First-principles data

- RbNa2AgO2 [Pnnm], constrained to the RbNa2AuO2 lattice: r2SCAN0 calculated direct gap E_g,dir 4.211 eV
- MgHg2Zn2S5 [Imm2]: PET-OMAD-S (machine-learned potential) lowest optical-branch frequency at the BZ center (negative for an imaginary mode) 16.99 1/cm